DFT results

## PrGaSi (I41md)
DFT-r2SCAN results
E_form: -0.79 eV atom⁻¹

## Ba2PbMnO6 (Fm-3m)
r²SCAN+U results
E_form: -2.20 eV atom⁻¹

## TbPtP (P-6m2)
DFT-PBEsol results
E_form: -1.41 eV atom⁻¹

## Ac2SbO2 (Cmce)
DFT-r2SCAN results
E_form: -2.92 eV atom⁻¹

## LuAuIn (P-62m)
r²SCAN+rVV10 results
E_form: -0.81 eV atom⁻¹

## VNiPt₆ (Pm)
DFT-r2SCAN results
E_form: -0.26 eV atom⁻¹

## ZrGaP (P4/nmm)
r²SCAN+rVV10 results
E_form: -0.86 eV atom⁻¹

## Lu₂Zr₃Pt₃ (Cmcm)
DFT-r2SCAN results
E_form: -0.99 eV atom⁻¹